Simulation summary

BaF$_2$H$_2$Mg (space group No. 36)
functional: DD-r²SCANH with spin-orbit coupling
energy by which the lowest direct gap exceeds the band gap with the DD-r2SCANH functional: 0.04 eV

AlHgLaSe$_4$ (space group No. 40)
functional: DD-r²SCANH with spin-orbit coupling
energy by which the lowest direct gap exceeds the band gap with the DD-r2SCANH functional: 0.41 eV